First-principles data

Calculations on the encounter complex for gas-phase conversion of SiHCl3 and AlI3 into SiHCl2I and AlClI2 by ligand exchange (singlet state) with PBE0-D3(BJ)//ωB97X-D3(BJ) (remark: not checked against measurements) yield a ΔH(298 K) relative to separated reactants of -31.8 kJ/mol.